Simulation summary

[OFR2] V3Te2 (I4/mmm): electronic density of states near the Fermi level (within about 0.4 eV) = 0.705 states/eV per atom
[HSE06] Al₄Ni₂PtRu (P4mm), neutral Al vacancy (V_{Al}) (next to 6 Al, 4 Ni and 4 Pt), supercell of 32 atoms: electronic density of states near the Fermi level (within about 0.4 eV) = 0.251 states/eV per atom
[GFN1-xTB (tight binding)] GeSiC (Cm), neutral C vacancy (site 1 of 2), 36-atom cell: electronic density of states near the Fermi level (within about 0.4 eV) = 0.134 states/eV per atom
[HSEsol] AsSe₃Ti₃ (P6₃/m): electronic density of states near the Fermi level (within about 0.4 eV) = 0.495 states/eV per atom
[r2SCAN+D3(BJ)-ATM+SOC] Pt2Si3 (P63/mmc), Rh substituting for Pt, 25% Rh: electronic density of states near the Fermi level (within about 0.4 eV) = 0.253 states/eV per atom
[PBEsol] AgAl₃Ba₂Zn₄ (P-4m2), Li dopant on an Ag site (Li_{Ag}), 1 of 4 replaced: electronic density of states near the Fermi level (within about 0.4 eV) = 0.529 states/eV per atom
[r2SCAN+D3(BJ)] ordered Ge₃.₅Si₁.₅C₂ (Cm), neutral Ge vacancy (V_{Ge}) (site 3 of 7), supercell of 42 atoms: electronic density of states near the Fermi level (within about 0.4 eV) = 0.198 states/eV per atom
[SOGGA] Y6As3TeS2 (C2/m): electronic density of states near the Fermi level (within about 0.4 eV) = 0.338 states/eV per atom
[PBEsol] β1-Cu3Al (Fm-3m), Zn substituting for Cu (next to 8 Cu), 1 in 24 (remark: doubtful: the k-mesh, or the interpolation on it, may be too coarse): electronic density of states near the Fermi level (within about 0.4 eV) = 0.273 states/eV per atom
[HSEsol] Sn2SiGe2 (P1), neutral Sn interstitial, 30-atom cell: electronic density of states near the Fermi level (within about 0.4 eV) = 0.124 states/eV per atom
[optB88-vdW] Y2IrNi3 (R-3m), Au substituting for Ir, 1 in 4: electronic density of states near the Fermi level (within about 0.4 eV) = 0.782 states/eV per atom
[HSE06] Al₅SnSr₅ (P-6m2), Pb dopant on an Al site (Pb_{Al}) (3-fold site), 1 of 20 replaced: electronic density of states near the Fermi level (within about 0.4 eV) = 0.275 states/eV per atom